Formula  System  Functional  Remark  Length of the longest Si-H bond within the adsorbed species [angstrom]
SiH4 adsorbed on the silicon-terminated (112) face of tetragonal WSi2 already carrying 14.5 silicon adatoms per square nanometer  in-plane cell area 1.24 nm²  rev-vdW-DF2  the surface itself rearranges; the layer rearranges into a lower form than its reference; an adsorbed state may be short-lived; the search may have missed a lower arrangement of the layer  1.50
SiH3N(CH3)2 adsorbed on Ru/Si-terminated CsCl-type RuSi(110) precovered with 6.2 CO per nm²  in-plane cell area 0.97 nm²  rev-vdW-DF2  the surface itself rearranges; an adsorbed state may be short-lived  1.74